DFT results

1. B1 cadmium monoxide, (001)-oriented surface, t_film = 7.1 Å: DFT-PBEsol mean distance to the nearest neighbour 2.335 Å, distance between the film's outermost nuclei 4.691 Å, shortest distance between two atoms 2.326 Å
2. NiCoGeSi (space group Pmc2_1), (010)-oriented surface, t_film = 11.6 Å: DFT-PBEsol mean distance to the nearest neighbour 2.264 Å, distance between the film's outermost nuclei 10.34 Å, shortest distance between two atoms 2.218 Å
3. Na2Ag3Cl5 (space group C2/m), (010) surface, 3.9 Å film: DFT-PBEsol mean distance to the nearest neighbour 2.474 Å, distance between the film's outermost nuclei 2.761 Å, shortest distance between two atoms 2.388 Å
4. Mg2Zn3Te5 (space group R3m), (010) surface, 6.6 Å film: DFT-PBEsol mean distance to the nearest neighbour 2.629 Å, distance between the film's outermost nuclei 4.981 Å, shortest distance between two atoms 2.558 Å
5. MoPAs (space group Cmc2_1), (010)-oriented surface, t_film = 17.3 Å: DFT-PBE mean distance to the nearest neighbour 2.385 Å, distance between the film's outermost nuclei 16.36 Å, shortest distance between two atoms 2.303 Å
6. ordered Hg0.5Zn0.5Se0.5Te0.25S0.25 (space group R3m), (11-20)-oriented surface, t_film = 4.3 Å: DFT-PBE mean distance to the nearest neighbour 2.448 Å, distance between the film's outermost nuclei 2.799 Å, shortest distance between two atoms 2.272 Å
7. orthorhombic BaBr2 (space group Pnma), (001) surface, 4.9 Å film: DFT-r2SCAN mean distance to the nearest neighbour 3.213 Å, distance between the film's outermost nuclei 3.167 Å, shortest distance between two atoms 3.212 Å
8. NbWSi4 (space group P21/m), (010) surface, 4.6 Å film: DFT-PBEsol mean distance to the nearest neighbour 2.538 Å, distance between the film's outermost nuclei 2.720 Å, shortest distance between two atoms 2.515 Å
9. ordered PbS0.5Te0.5 (space group C2/m), (010)-oriented surface, t_film = 4.4 Å: DFT-PBEsol mean distance to the nearest neighbour 2.774 Å, distance between the film's outermost nuclei 2.325 Å, shortest distance between two atoms 2.692 Å
10. ordered In0.25Ga0.5Al0.25P (space group Cm), (010)-oriented surface, t_film = 7.8 Å: DFT-r2SCAN mean distance to the nearest neighbour 2.348 Å, distance between the film's outermost nuclei 6.519 Å, shortest distance between two atoms 2.290 Å
11. metallic silver (Ag) (space group C2/m), (100)-oriented surface, t_film = 10.3 Å: DFT-PBE mean distance to the nearest neighbour 2.872 Å, distance between the film's outermost nuclei 8.617 Å, shortest distance between two atoms 2.860 Å
12. Sn2CGe (space group P3m1), (11-20)-oriented surface, t_film = 3.9 Å: DFT-PBE mean distance to the nearest neighbour 2.219 Å, distance between the film's outermost nuclei 3.311 Å, shortest distance between two atoms 2.069 Å
13. Y2Sc2InN5 (space group I4/mmm), (110) surface, 4.7 Å film: DFT-PBE mean distance to the nearest neighbour 2.213 Å, distance between the film's outermost nuclei 2.440 Å, shortest distance between two atoms 2.089 Å
14. PdPtSi2 (space group Pmn2_1), (100)-oriented surface, t_film = 7.1 Å: DFT-PBE mean distance to the nearest neighbour 2.399 Å, distance between the film's outermost nuclei 5.234 Å, shortest distance between two atoms 2.366 Å
15. ZrSi2-type hafnium disilicide, (001)-oriented surface, t_film = 7.3 Å: DFT-PBEsol mean distance to the nearest neighbour 2.508 Å, distance between the film's outermost nuclei 5.690 Å, shortest distance between two atoms 2.384 Å
16. hexagonal PbPt, (11-20)-oriented surface, t_film = 8.6 Å: DFT-PBEsol mean distance to the nearest neighbour 2.739 Å, distance between the film's outermost nuclei 6.745 Å, shortest distance between two atoms 2.720 Å
17. disilicon dinitride oxide (Si2N2O), (110)-cut slab, thickness ≈ 14 Å, As substituted for the outermost N: DFT (LDA) mean distance to the nearest neighbour 1.701 Å, height between the outermost atoms 14.18 Å, distance from a replaced site to the nearest atom of the rest of the film 2.317 Å
18. sodium cuprate(III) (NaCuO2) (space group C2/m), (100)-oriented surface, t_film = 11.5 Å: DFT-PBE mean distance to the nearest neighbour 1.984 Å, distance between the film's outermost nuclei 9.226 Å, shortest distance between two atoms 1.851 Å
19. Al3Pt2 (space group P-3m1), (10-10)-oriented surface, t_film = 7.3 Å: DFT-PBEsol mean distance to the nearest neighbour 2.464 Å, distance between the film's outermost nuclei 5.815 Å, shortest distance between two atoms 2.424 Å
20. Ti3CN2 (space group Immm), (001)-oriented surface, t_film = 4.5 Å: DFT-PBE mean distance to the nearest neighbour 2.083 Å, distance between the film's outermost nuclei 2.969 Å, shortest distance between two atoms 2.047 Å
21. L10 NiCu (space group P4/mmm), (110) surface, 3.5 Å film: DFT-PBEsol mean distance to the nearest neighbour 2.393 Å, distance between the film's outermost nuclei 1.764 Å, shortest distance between two atoms 2.349 Å
22. NiAs-type lanthanum monoiodide, (11-20)-oriented surface, t_film = 6.0 Å: DFT-PBE mean distance to the nearest neighbour 3.284 Å, distance between the film's outermost nuclei 4.442 Å, shortest distance between two atoms 3.212 Å
23. Al5P4As (space group R3m), (11-20) surface, 3.9 Å film: DFT (LDA) mean distance to the nearest neighbour 2.294 Å, distance between the film's outermost nuclei 2.590 Å, shortest distance between two atoms 2.279 Å
24. orthorhombic strontium zirconium trioxide (space group Pnma), (001)-oriented surface, t_film = 8.6 Å: DFT-PBEsol mean distance to the nearest neighbour 2.114 Å, distance between the film's outermost nuclei 7.585 Å, shortest distance between two atoms 1.924 Å
25. ordered Ta0.5Nb0.5, (100)-cut slab, slab thickness ca. 10 Å, Miller indices {100} in the underlying cubic lattice, Hf substitution at the outermost Nb positions: DFT-PBEsol mean distance to the nearest neighbour 2.778 Å, height between the outermost atoms 8.236 Å, distance from a replaced site to the nearest atom of the rest of the film 2.848 Å
26. barium monosilicide (BaSi), (100)-cut slab, thickness ≈ 7 Å, La substituted for the outermost Ba: DFT-PBEsol mean distance to the nearest neighbour 2.797 Å, height between the outermost atoms 4.670 Å, distance from a replaced site to the nearest atom of the rest of the film 3.048 Å
27. GaCu3 (space group P6_3/mmc), (0001)-oriented surface, t_film = 6.4 Å: DFT-PBE mean distance to the nearest neighbour 2.614 Å, distance between the film's outermost nuclei 4.712 Å, shortest distance between two atoms 2.610 Å
28. LaIrGe3 (space group I4mm), (100) surface, 4.5 Å film: DFT-PBE mean distance to the nearest neighbour 2.632 Å, distance between the film's outermost nuclei 3.059 Å, shortest distance between two atoms 2.482 Å
29. bcc elemental iron, (111)-oriented surface, t_film = 4.1 Å: DFT-PBE mean distance to the nearest neighbour 2.333 Å, distance between the film's outermost nuclei 3.105 Å, shortest distance between two atoms 2.306 Å
30. VWO4 (space group Cmmm), (010)-oriented surface, t_film = 13.7 Å: DFT-PBE mean distance to the nearest neighbour 1.949 Å, distance between the film's outermost nuclei 13.20 Å, shortest distance between two atoms 1.848 Å
31. L10 NiPd (space group P4/mmm), (110)-oriented surface, t_film = 3.8 Å: DFT-PBEsol mean distance to the nearest neighbour 2.452 Å, distance between the film's outermost nuclei 1.992 Å, shortest distance between two atoms 2.411 Å
32. MoPBr (space group P63mc), sheet, 3 layers: PBE+D3(BJ) mean distance to the nearest neighbour 2.492 Å, height between the outermost atoms 15.73 Å, mean spacing of the layers 6.157 Å